At the optB88-vdW//rev-vdW-DF2 level, the reaction MoO2Cl2* → MoO2Cl* + Cl* on Si-terminated Mo3Si(110) precovered with 11.8 O per nm² (1.35 nm² cell) (remark: the same calculation in rev-vdW-DF2 missed its lab check on clean surfaces' barriers; the layer has a lower arrangement that the search missed; the surface itself rearranges; the layer rearranges into a higher form than its reference, and a lower one may exist; any barrier to entering the layer is left out) shows a TS energy vs. gas-phase reactant of -0.86 eV.

According to HSE06 on r²SCAN geometries, an O atom (bonded to 3 In; 3.53 Å from the defect) at interstitial H (charge -1; as H on metal; nearest metals In at 1.9 Å, In at 2.0 Å, In at 2.8 Å, In at 3.0 Å and In at 3.3 Å) in amorphous In2O3 (remark: such values missed their lab check; a learned potential made the glass; usually not the lowest form at this charge) has a ¹⁷O QCC (C_Q) of 5.35 MHz.